According to rev-vdW-DF2, monoclinic CrMoO6 in P21/m, No. 11 has a mean distance between the chromium site and the 5 closest atoms of 1.803 angstrom.